r2SCAN+U+rVV10 predicts that Sn2FeF6 [P-1, No. 2] has a mean phonon frequency (Fe) of 194 cm-1, a mean phonon frequency (Sn) of 106 cm-1 and a mean phonon frequency (F) of 240 cm-1.
r2SCAN+U+rVV10 gives CoAgF6 [P-1, No. 2] a mean phonon frequency (Ag) of 201 cm-1, a mean phonon frequency (Co) of 262 cm-1 and a mean phonon frequency (F) of 301 cm-1.
DFT-r2SCAN gives GaScO3 [C2/c, No. 15] a mean phonon frequency (Sc) of 283 cm-1, a mean phonon frequency (Ga) of 250 cm-1 and a mean phonon frequency (O) of 460 cm-1.
DFT-r2SCAN gives AlNbP2O12S [Cc, No. 9] a mean phonon frequency (Al) of 396 cm-1, a mean phonon frequency (Nb) of 281 cm-1, a mean phonon frequency (P) of 654 cm-1, a mean phonon frequency (S) of 710 cm-1 and a mean phonon frequency (O) of 525 cm-1.
r2SCAN+U predicts that NiCu2SiO5 [C2/m, No. 12] has a mean phonon frequency (Cu) of 205 cm-1, a mean phonon frequency (Ni) of 211 cm-1, a mean phonon frequency (Si) of 573 cm-1 and a mean phonon frequency (O) of 490 cm-1.
DFT-r2SCAN gives Cs2RbFeC6N6 [P21/c, No. 14] a mean phonon frequency (Cs) of 46 cm-1, a mean phonon frequency (Rb) of 77 cm-1, a mean phonon frequency (Fe) of 320 cm-1, a mean phonon frequency (C) of 699 cm-1 and a mean phonon frequency (N) of 491 cm-1.
r2SCAN+rVV10 predicts that La2(C3H2O6)3·6H2O [R32, No. 155] has a mean phonon frequency (La) of 141 cm-1, a mean phonon frequency (H) of 1664 cm-1, a mean phonon frequency (C) of 961 cm-1 and a mean phonon frequency (O) of 478 cm-1.
DFT-r2SCAN gives In3Gd5O [I4/mcm, No. 140] a mean phonon frequency (Gd) of 90 cm-1, a mean phonon frequency (In) of 99 cm-1 and a mean phonon frequency (O) of 353 cm-1.
DFT-r2SCAN gives PdZrSi [Pnma, No. 62] a mean phonon frequency of 212 cm-1, a Debye temperature of the mean phonon frequency of 407 K, a widest phonon gap of 103 cm-1, a zero point energy of 39.5 meV/atom and an isochoric specific heat at 298 K of 0.300 J/(g K).
DFT-r2SCAN gives SnW2O8 [P2/c] a mean phonon frequency (Sn) of 201 cm-1, a mean phonon frequency (W) of 199 cm-1 and a mean phonon frequency (O) of 492 cm-1.
r2SCAN+rVV10 predicts that Y2Se2S [Immm] has a mean phonon frequency (Y) of 146 cm-1, a mean phonon frequency (Se) of 142 cm-1 and a mean phonon frequency (S) of 205 cm-1.
DFT-r2SCAN predicts that ReMgBa2N4 [P21/m, No. 11] has a mean phonon frequency (Ba) of 100 cm-1, a mean phonon frequency (Mg) of 303 cm-1, a mean phonon frequency (Re) of 190 cm-1 and a mean phonon frequency (N) of 440 cm-1.
DFT-r2SCAN predicts that Y2Ti4O11 [C2/c] has a mean phonon frequency (Y) of 165 cm-1, a mean phonon frequency (Ti) of 326 cm-1 and a mean phonon frequency (O) of 439 cm-1.
r2SCAN+U gives RhNiF6 [R-3, No. 148] a mean phonon frequency (Ni) of 228 cm-1, a mean phonon frequency (Rh) of 282 cm-1 and a mean phonon frequency (F) of 326 cm-1.
DFT-r2SCAN predicts that In2S3 [R-3, No. 148] has a mean phonon frequency (In) of 114 cm-1 and a mean phonon frequency (S) of 231 cm-1.
r2SCAN+U gives FeSrSbO5 [C2/c, No. 15] a mean phonon frequency (Sr) of 133 cm-1, a mean phonon frequency (Fe) of 283 cm-1, a mean phonon frequency (Sb) of 241 cm-1 and a mean phonon frequency (O) of 438 cm-1.
DFT-r2SCAN gives chalcopyrite CuBSe2 a mean phonon frequency (Cu) of 136 cm-1, a mean phonon frequency (B) of 523 cm-1 and a mean phonon frequency (Se) of 189 cm-1.
DFT-r2SCAN predicts that rock-salt ScSe has a mean phonon frequency (Sc) of 151 cm-1 and a mean phonon frequency (Se) of 156 cm-1.
r2SCAN+rVV10 gives CuSrSb [P63/mmc, No. 194] a mean phonon frequency (Sr) of 109 cm-1, a mean phonon frequency (Cu) of 128 cm-1 and a mean phonon frequency (Sb) of 118 cm-1.
DFT-r2SCAN gives KVO2(SeO4)·3H2O [P21, No. 4] a mean phonon frequency (K) of 104 cm-1, a mean phonon frequency (V) of 363 cm-1, a mean phonon frequency (H) of 1683 cm-1, a mean phonon frequency (Se) of 333 cm-1 and a mean phonon frequency (O) of 427 cm-1.
r2SCAN+rVV10 predicts that AuBa5I5 [C2/m, No. 12] has a mean phonon frequency of 67 cm-1, a Debye temperature of the mean phonon frequency of 128 K, a widest phonon gap of 0 cm-1, a zero point energy of 12.5 meV/atom and an isochoric specific heat at 298 K of 0.179 J/(g K).
DFT-r2SCAN predicts that spinel Ni3S4 has a mean phonon frequency (Ni) of 214 cm-1 and a mean phonon frequency (S) of 285 cm-1.
r2SCAN+rVV10 predicts that Hg2WO4 [C2/c] has a mean phonon frequency (Hg) of 83 cm-1, a mean phonon frequency (W) of 194 cm-1 and a mean phonon frequency (O) of 446 cm-1.
r2SCAN+U gives VCaF6 [P-1, No. 2] a mean phonon frequency (Ca) of 221 cm-1, a mean phonon frequency (V) of 372 cm-1 and a mean phonon frequency (F) of 279 cm-1.
DFT-r2SCAN predicts that TiAl3-type Pd3In [I4/mmm] has a mean phonon frequency (Pd) of 130 cm-1 and a mean phonon frequency (In) of 126 cm-1.
DFT-r2SCAN gives CaBi2SnO8 [Cmmm] a mean phonon frequency of 332 cm-1, a Debye temperature of the mean phonon frequency of 637 K, a widest phonon gap of 41 cm-1, a zero point energy of 61.8 meV/atom and an isochoric specific heat at 298 K of 0.334 J/(g K).
r2SCAN+rVV10 predicts that RbLaS2 [R-3m] has a mean phonon frequency (Rb) of 80 cm-1, a mean phonon frequency (La) of 112 cm-1 and a mean phonon frequency (S) of 196 cm-1.
r2SCAN+rVV10 gives CmHCl2 [R3m] a mean phonon frequency (Cm) of 97 cm-1, a mean phonon frequency (H) of 1092 cm-1 and a mean phonon frequency (Cl) of 181 cm-1.
DFT-r2SCAN predicts that AgHf2(PO4)3 [R-3c] has a mean phonon frequency (Ag) of 51 cm-1, a mean phonon frequency (Hf) of 163 cm-1, a mean phonon frequency (P) of 660 cm-1 and a mean phonon frequency (O) of 504 cm-1.
r2SCAN+rVV10 gives K2GeSe3 [P-1, No. 2] a mean phonon frequency (K) of 103 cm-1, a mean phonon frequency (Ge) of 201 cm-1 and a mean phonon frequency (Se) of 122 cm-1.
DFT-r2SCAN predicts that SrRh2 [Fd-3m] has a mean phonon frequency (Sr) of 128 cm-1 and a mean phonon frequency (Rh) of 118 cm-1.
DFT-r2SCAN predicts that LaSeO3F [P21/m, No. 11] has a mean phonon frequency (La) of 138 cm-1, a mean phonon frequency (Se) of 249 cm-1, a mean phonon frequency (O) of 399 cm-1 and a mean phonon frequency (F) of 196 cm-1.